Simulation summary

Task: estimate the r2SCAN+rVV10 result for La4ZrAs5 (I4).
Answer: avg. Bader charge (La) 1.62 e, avg. Bader charge (Zr) 1.79 e and avg. Bader charge (As) -1.65 e

Task: estimate the DFT (r2SCAN) result for ordered ScSn0.5Ge0.5 (P21/m, #11).
Answer: DOS at the Fermi level 0.48 per eV per atom

Q: What does r2SCAN+rVV10 give for GaZr4S8 (R-3m, #166)?
A: The DOS at the Fermi level is 0.30 per eV per atom.

Q: What does r2SCAN+rVV10 shifted to the HSE06 gap give for RhIrBr6 (C2, #5)?
A: The calculated onset energy in excess of the band gap E_g is 0.14 eV, the direct optical absorption onset E_onset at 10 μm⁻¹ is 2.66 eV, the absorption coefficient at 589 nm from direct transitions is 0.00 per μm and the ideal solar cell efficiency for a 0.5 μm thick absorber with direct absorption only is 12.4 %.